Simulation summary

monoclinic CdIn2Se2Te2 in C2 | mBJ | hole effective mass (harmonic mean over directions): 0.335 m₀
tetragonal lead niobium zirconium oxide Pb2NbZrO6 in P4/mmm | DFT-r2SCAN | average volume per atom: 14 Å³/atom